- B3Pd16 (C2/c, No. 15): r²SCAN, Reuss's bound at 300 K Reuss bulk modulus K_R at 300 K (r2SCAN) 162.3 GPa
- Al2S4Zn (I-4, No. 82): r²SCAN, Reuss's bound at 300 K Reuss bulk modulus K_R at 300 K (r2SCAN) 50.3 GPa